Simulation summary

Compound & Symmetry & System & Theory & Remark & Result \\
\hline
an isolated pair of neutral Be and W atoms & - & lowest electronic state found, relative to the separate atoms & scalar-relativistic PBE0 & not checked against measurements & pair interaction energy at an interatomic distance of 0.45 Å 649.3 eV; pair interaction energy at an interatomic distance of 0.5 Å 473.8 eV; pair interaction energy at an interatomic distance of 0.6 Å 267.3 eV \\
gas-phase dissociative ionization e⁻ + n-C6H14 → CH3CH2CH2CH2CH2 + CH3⁺ + 2 e⁻ & - & parent molecule: hexane & r²SCAN-D4//ωB97X-D3(BJ) & - & reaction threshold energy from thermochemistry at 0 K 13.56 eV \\
polar orthorhombic (Pca21) ZrO₂ with Sc on 6.25% of the cation sites and compensating vacancies on 1.56% of the O sites & - & in-plane lattice fixed to the polar phase's (001) plane at -2% biaxial strain, most stable orientation of this phase, one Zr₃₀Sc₂O₆₃ special quasirandom structure & r²SCAN+rVV10 & - & effective coordination number (ECN) of Sc 6.2; d_mean(Sc), bond length 2.136 Å; effective coordination number (ECN) of Zr 6.7; d_mean(Zr), bond length 2.140 Å; effective coordination number (ECN) of O 3.4; d_mean(O), bond length 2.139 Å \\
cubic AlNi & Pm3̄m, No. 221 & free-standing (111) nanofilm (thickness 0.41 nm), 5-atomic-layer slab, Al termination on both surfaces, 300 K, current ∥ [101̄] & DFT (r2SCAN) & not checked against measurements & ballistic conductance per unit width G/W 4.71 G₀/nm; ballistic conductance per unit cross-sectional area 0.883 ×10¹⁵ S/m²; conductance per unit cross section relative to bulk in the ballistic limit 0.859; conductivity ratio σ/σ_bulk assuming equal, constant relaxation times 0.879 \\
bixbyite-type In₂O₃(111) prehydroxylated with 3.4 OH/nm² in bridge sites, after uptake of 3.4 HCl/nm² & - & 1.78 nm² slab cell & r²SCAN+rVV10 & a rebuilt layer, which a real surface needn't reach & q_In from Bader analysis before modification, averaged over surface In that will bond to 1 added Cl 1.93 e; average Bader charge on surface In atoms with 1 added Cl, after surface modification 1.93 e; average initial length of the In–O back bonds left unbroken by the modification, for surface In atoms that bond to 1 added Cl 2.182 Å; mean bond distance from surface In carrying 1 added Cl to its back-bonded O neighbors, intact bonds, after modification 2.189 Å \\
(0001) face of alpha-quartz SiO₂ bearing 9.7 geminal silanols per square nanometer & - & etch step (*O)2SiF(OH) + HF(g) → (*O)2SiF2 + H2O(g) (HF replacing OH), A_cell = 1.44 nm² & RPBE//r²SCAN+rVV10 & not checked against measurements & ΔE_ads prior to reaction (< 0 when bound) -0.28 eV; overall reaction energy (isolated reactants to isolated products) -0.08 eV; reaction energy ΔEr (free reactants to adsorbed products, desorption excluded) -0.03 eV; E_des of the gaseous product -0.05 eV \\
gas-phase reaction Li(NEt2) → LiH + EtN=CHMe & - & - & CCSD(T)//PBE0-D3(BJ) & not checked against measurements; the saddle lies below the separated products & enthalpy of activation at 298 K (one step) 90.4 kJ/mol \\
wurtzite GaN alloyed with Be at 2.08% of the metal sites and O at 2.08% of the non-metal sites & - & zero pressure, one Ga₄₇BeN₄₇O SQS & r²SCAN+rVV10 & - & effective coordination number (ECN) of Ga 4.0; d_mean(Ga), bond length 1.942 Å; effective coordination number (ECN) of Be 3.1; d_mean(Be), bond length 1.737 Å; effective coordination number (ECN) of N 4.0; d_mean(N), bond length 1.937 Å \\
amorphous gallium zinc oxide with an atomic Ga:Zn ratio of 5:1 & - & O atom (bonded to 2 Ga and 1 Zn at 1.79 to 2.13 Å), pristine structure from quench run 2 & HSE06 on r²SCAN geometries & such values missed their lab check; a learned potential made the glass & ¹⁷O NMR quadrupolar coupling parameter C_Q -5.23 MHz \\
the gas-phase dissociation SiF3(acac)⁺ (rearranged) → SiF2(acac)⁺ + F & - & acac: acetylacetonato & ωB97M-V//ωB97X-D3(BJ) & not checked against measurements & energy of dissociation at 0 K 1.91 eV \\
clean Ge-terminated Si(001)-(2×1) (three Ge layers) & - & reaction AsH3(g) → AsH2* + H* (dissociative adsorption) at the two atoms of one dimer (bare Ge and bare Ge), in-plane supercell area 2.36 nm² & r²SCAN+rVV10 & - & d_As-Ge (new bond, final state) 2.44 Å; d_H-Ge (new bond, final state) 1.54 Å \\
clean MgO(100) & - & surface O atom (bonded to 4 Mg, and to Zr of the adsorbate; 0.6 Å above the adsorbate-free surface's top heavy atom) beside intact adsorbed ZrCp(NMe2)3, coverage 0.71 × 10¹⁴ cm⁻² & r²SCAN on r²SCAN+rVV10 geometries & a bond of the surface opens & ground-state partial charge on O from Bader analysis -1.58 e; atoms-in-molecules (AIM) charge on O with the core vacancy present and its charge counted -0.94 e \\
aqueous [Cu(C₆H₆NO₆)(H₂O)]²⁻ ion & - & roughly tetrahedral, singlet, ligand bound by 1 amine N and 2 carboxyl O; ligand, in any protonation state: nitrilotriacetate & B3LYP-D4/C-PCM with no outer waters & - & shortest distance from Cu to a coordinated carboxyl O atom 2.043 Å; longest bond distance between Cu and a carboxyl O of the ligand 2.207 Å; Cu–N(amine) bond length 2.247 Å; bond length R(Cu–OH₂) 2.069 Å \\
a-Al₂O₃ between two Mo(110) contacts (6.2 extra O/nm²) & - & Al atom (bonded to 4 O at 1.80 to 1.96 Å and 2 Mo at 2.70 to 2.78 Å; 1.6 Å from the defect's centre; 2.4 Å into the amorphous Al2O3 from the electrode's outer plane) at an O vacancy (1.2 Å outside the electrode's outer plane) in a stack & r²SCAN ΔSCF & atoms' shifts narrowly missed their lab check; one small model of the interface; the stack has a lower, rebuilt form; the shift's zero is unsure by a few tenths of an eV; the frozen core made Al's shifts 12% off in test molecules & Al 2p XPS chemical shift from the mean binding energy 3–5.5 Å from the metal electrode in defect-free amorphous Al₂O₃ -1.63 eV \\
the gas-phase dissociative electron attachment e⁻ + SbCl2(NMe2) → SbCl2⁻ + NMe2 & - & - & CCSD(T)//ωB97X-D3(BJ) & not checked against measurements; a ground state's spin is unsure & reaction threshold energy from thermochemistry at 0 K 0.59 eV \\
argutite (GeO₂) & - & Ta-for-Ge substitution (Ta_Ge) & r²SCAN with HSE06 band edges + a polaron self-interaction correction & spin-orbit coupling matters here, and is left out; less sure for a partly filled d or f shell; the host's gap may be too narrow; this method missed its lab check & donor level (+1/0) above Ev 3.23 eV; donor level (+1/0) below Ec 0.53 eV \\
P in place of one Si atom in the top plane of the Si-terminated MnP-type RhSi(011) surface & - & axes b < a < c & rev-vdW-DF2 & - & P height above the topmost atoms of the clean surface 0.13 Å; shift of P from its lattice site 0.13 Å; shortest P–Rh distance 2.37 Å; shortest P–Si distance 2.56 Å; Bader charge of the phosphorus atom -0.06 e; largest shift in a host atom's position 0.10 Å \\
interstitial H near the interface of Al2O3 on 4H-SiC(0001) & - & 2.5 Å into the 4H-SiC from interface 1, the Si face, (0001), of 4H-SiC against Al2O3, bonded to 1 C + 1 Si at charge +1, bonded to 3 Si at charge -1 & HISS & one site in one model; a metastable level in HSE06; the same calculation in HSE06 missed its lab check & (0/-1) charge transition level above the VBM of 4H-SiC 1.59 eV \\
Mo & Im-3m & free-standing 1.1 nm thick (100) film, 7 atomic layers & DFT (r2SCAN) & magnetic here, unlike the bulk, perhaps spuriously; functionals differ widely on its moments & N(EF) 0.771 states/(eV atom) \\
B2 MgAg & Pm-3m & r2SCAN structure & LAK & - & mean Fermi velocity vF 14.1 ×10⁵ m/s \\
a-SiCN:H (39 at.% H, Si₃₆N₂₂C₂₈H₅₄) & - & one H2O molecule, bottleneck of one cell, d(center–nearest atom) = 2 Å in the unperturbed host, guest–host d_min = 1.92 Å for H···H & r²SCAN+rVV10 & not checked against measurements; the glass is a bond-switching model; for the intact gas, which may also react with the glass & activation energy for permeation, from the gas phase to the top of the easiest path through the glass -0.19 eV; energy barrier for diffusion along the easiest path through the glass (highest point minus lowest-energy site) 0.28 eV; ZPE-corrected minus uncorrected permeation barrier 0.07 eV \\
SiH₃F adsorbed on the (131) surface of C54-phase TiSi₂ with mixed Si/Ti termination (lattice parameters a < b < c) & - & - & RPBE//rev-vdW-DF2 & the same calculation in rev-vdW-DF2 missed its lab check on binding energies & Gibbs adsorption energy within the harmonic approximation at 200 °C and 10 Pa 0.59 eV; Gibbs adsorption energy within the harmonic approximation at 300 °C and 10 Pa 0.84 eV; Gibbs adsorption energy within the harmonic approximation at 400 °C and 10 Pa 1.09 eV \\
H at an interstitial site in amorphous In-Ga-Zn oxide (In:Ga:Zn = 1:2:1 at. ratio) & - & mean value over samples & HISS + transition-state theory with r²SCAN prefactors & a learned potential made the glass; the activation energy is too high, to judge by measurements & log10 defect diffusivity (cm²/s), 100 °C, EF at conduction band minimum, trapping at q = -1 -20.7; log10 defect diffusivity (cm²/s), 200 °C, EF at conduction band minimum, trapping at q = -1 -16.6; log10 defect diffusivity (cm²/s), 300 °C, EF at conduction band minimum, trapping at q = -1 -13.9; log10 defect diffusivity (cm²/s), 400 °C, EF at conduction band minimum, trapping at q = -1 -12.1 \\
polar Pca2_1 Hf₀.₅Zr₀.₅O₂(111) slab between the (0001) faces of two ruthenium electrodes shorted together & - & 6 cation planes thick, ordered alloy, hcp Ru strained to fit the film, abrupt single-domain model, polarization counted from cubic fluorite, with 1/2 O added and 1/2 H added for each outermost cation at its top interface & PBEsol with a finer k-mesh on r²SCAN+rVV10 geometries & not checked against measurements & Eup − E_down per unit area -0.42 J m-2 \\
the reaction SiH2CH2CHCH2* → CH2CHCH2* + SiH2* on Si-terminated PtSi(011) (axes b < a < c) & - & - & r²SCAN+rVV10//rev-vdW-DF2 & the same calculation in rev-vdW-DF2 missed its lab check & Ea from the adsorbed reactant 0.91 eV \\
amorphous indium gallium oxide with an atomic In:Ga ratio of 1:5 & - & Ga atom (neighbours O at 1.86, 1.87, 1.88 and 1.92 Å; nearest metal Ga at 3.01 Å; 2.22 Å from the defect) at an O vacancy (charge +1; the missing O was bonded to 1 In and 3 Ga; nearest metals Ga at 1.9 Å, Ga at 2.2 Å, Ga at 2.3 Å, In at 2.5 Å and Ga at 3.4 Å) & HSE06 on r²SCAN geometries & not checked against measurements; a learned potential made the glass; this method's Ga and In couplings were 30 to 70% too small in two measured radicals; the isotropic part lacks core polarization; this form is never the stable one in HSE06 & isotropic hyperfine parameter for ⁶⁹Ga 181 MHz; principal ⁶⁹Ga hyperfine coupling constant of smallest magnitude 172 MHz; gallium-69 principal hyperfine parameter A of intermediate magnitude 173 MHz; largest-magnitude principal value of the ⁶⁹Ga hyperfine tensor 199 MHz \\
θ-Ga₂Cu & - & structure optimized with r2SCAN & r²SCAN with spin–orbit coupling + Boltzmann transport with a constant relaxation time & the same calculation in r2SCAN missed its lab check on Hall coefficients for a constant mean free path; a component's sign depends on the scattering that is assumed & low-field Hall coefficient R0 for H ∥ a at T = 295 K -0.529 ×10⁻¹⁰ m³/C; ordinary part of the weak-field Hall coefficient at 295 K for H//c (RH < 0 if electron-like) 0.156 ×10⁻¹⁰ m³/C; direction-averaged ordinary low-field Hall coefficient RH at 295 K (negative for electrons) -0.301 ×10⁻¹⁰ m³/C \\
the reactant complex of the gas-phase ligand exchange RhCl(CO)2 + Zn(C2H5)2 → Rh(C2H5)(CO)2 + Zn(C2H5)Cl & - & singlet & PBE0-D3(BJ)//ωB97X-D3(BJ) & not checked against measurements & ΔH(298 K) relative to separated reactants -87.2 kJ/mol \\
gas-phase ion-pair formation e⁻ + AlCl2(Me-amd) → AlCl2⁻ + Me-amd⁺ (rearranged) + e⁻ & - & Me-amd: N,N'-dimethylacetamidinato & B2GP-PLYP-D3(BJ)//ωB97X-D3(BJ) & not checked against measurements & reaction threshold energy from thermochemistry at 0 K 11.29 eV \\
gaseous AlHMe2 & - & name: hydridodimethylaluminium (DMAH) & PBE0-D3(BJ)//ωB97X-D3(BJ) & not checked against measurements; the ion is at best metastable & EA (adiabatic) 0.11 eV; vertical detachment energy of the anion 0.76 eV \\
bare alpha-Al₂O₃(0001) & - & reaction Al(OCH3)3* + 3 H* (on O) → Al vacancy holding 3 H + Al(OCH3)3(g) at a top Al atom (originally bonded to 3 O), 1.37 nm² slab cell & ωB97M-V//r²SCAN+rVV10 & not checked against measurements & etch product desorption energy 6.27 eV \\
interstitial O in amorphous InGaZnO4 (cooled at 270 K/ps) & - & at a site where it rests at charge 0 as a peroxide ion, with O bonded to Ga at 1.95 Å, Zn at 2.02 Å, and O bonded to Zn at 1.95 Å, In at 2.15 Å, Fermi level at the conduction band minimum, against ½O2 & DFT (r2SCAN) & a learned potential made the glass; not checked against measurements, and a related check on crystals missed; a single hole may be bound too weakly; one site in one model & defect formation energy E^f[X^q] for q = -1 -0.14 eV \\